{"compound": "NbZrGe", "space_group": "Pnma", "method": "r2SCAN meta-GGA", "4d-projected local density of states at the Fermi level per eV per zirconium atom": 0.61, "4d-projected local density of states at the Fermi level per eV per niobium atom": 0.70, "4s-projected local density of states at the Fermi level per eV per germanium atom": 0.009, "4p-projected local density of states at the Fermi level per eV per germanium atom": 0.13}
{"compound": "YAu4Ge2", "space_group": "Cmmm", "method": "r2SCAN meta-GGA", "4d-projected local density of states at the Fermi level per eV per yttrium atom": 0.44, "5d-projected local density of states at the Fermi level per eV per gold atom": 0.078, "4s-projected local density of states at the Fermi level per eV per germanium atom": 0.063, "4p-projected local density of states at the Fermi level per eV per germanium atom": 0.24}